Q: What does LAK on r2SCAN geometries give for an O atom (bonded to 2 Ga and 1 Zn; to 3 Ga and 1 Zn without the defect; 2.01 Å from the defect) at an O vacancy (charge +2; the missing O was bonded to 1 In, 1 Ga and 2 Zn; nearest metals Ga at 2.2 Å, In at 2.4 Å, Zn at 2.7 Å, Zn at 2.9 Å and Ga at 3.3 Å) in amorphous InGaZnO4 (cooled at 270 K/ps) (remark: such values missed their lab check; a learned potential made the glass)?
A: The ¹⁷O quadrupole coupling C_Q (eQV_zz/h) is 4.42 MHz.